Simulation summary

r2SCAN+rVV10 predicts that benzene adsorbed on bare Rh(111) (coverage 1.01 per nm², intact) has a shortest C(adsorbate)-Rh(surface) bond length of 2.17 Å and a largest C-C bond length change, adsorbed minus free molecule of 0.066 Å.